With r2SCAN + spin-orbit coupling + Boltzmann transport with a constant relaxation time, we obtain for cubic Os₃Sn₇ in Im3̄m (r2SCAN structure) (remark: the same calculation in r2SCAN missed its lab check on Hall coefficients for a constant mean free path) a low-field Hall coefficient R_0 at T = 295 K of 30.6 ×10⁻¹⁰ m³/C.